{"formula": "vacant O site near the amorphous HfO2/monolayer WSe2 interface", "case": "4.6 Å from interface 1 in a-HfO2, coordinated by 4 Hf", "xc": "HSE06+D3(BJ)", "remark": "one site in one model; a lower structure may be missing; this method missed its lab check", "E(+2/0) − E_v, 1L-WSe2 [eV]": 1.73, "E_C − ε(+2/0) for monolayer WSe2 [eV]": 0.02, "thermodynamic charge-state transition energy (+2/0) measured from the valence band top of amorphous HfO2 [eV]": 4.07, "depth of the (+2/0) defect level below the conduction band edge of amorphous HfO2 [eV]": 1.48}
{"formula": "Se vacancy near the amorphous Al2O3/monolayer WSe2 interface", "case": "monolayer WSe2 side of interface 1, 1.6 Å in, site with 3 W neighbours", "xc": "r²SCAN+rVV10", "remark": "one site in one model; one charge is only metastable; includes a wider rearrangement of the stack; the same calculation in HSE06 missed its lab check", "E(-1/-2) − E_v, 1L-WSe2 [eV]": 1.67}